DFT results

## Al2 In2 N3 P1(010) (Cm), 3.5 Å slab
HSE06 hybrid DFT results
calculated bandgap: 3.02 eV